Computed values

hexagonal molybdenum monophosphide, uniaxial [11-20] strain of +3.6%
functional: GGA-PBE
c-axis lattice parameter: 3.169 Å
mass per unit volume: 7.124 g/cc
mean nearest-neighbour distance: 2.457 Å
minimum distance from P to its nearest neighbors: 2.457 Å
longest center-to-vertex distance in the P coordination polyhedron: 2.479 Å
mean transverse strain ε_trans: -0.878 %
experiment: unstrained MoP (P-6m2): density = 7.2 g/cm³ (X-ray); unstrained MoP (WC type, hexagonal, P-6m2): a = 3.23, c = 3.207 Å

TaVO5 (space group P21/m), at 1.5 GPa
functional: r²SCAN+rVV10
calculated electronic band gap: 1.9 eV

zircon-type calcium chromate(VI), (001)-plane biaxial strain: +0.75%
functional: GGA-PBE
εs: 9

delta-AuSn (space group P63/mmc, No. 194)
functional: GGA-PBEsol
lowest ω_opt(Γ) (< 0 if imaginary): 53.39 1/cm